Simulation summary

Crystal	Symmetry	Theory	Formation energy [eV per atom]
Cd1 Cu2 In2 Se5	C222_1, #20	HSE06	-0.6
Co1 Fe4	I4/mmm, #139	r2SCAN	-0.1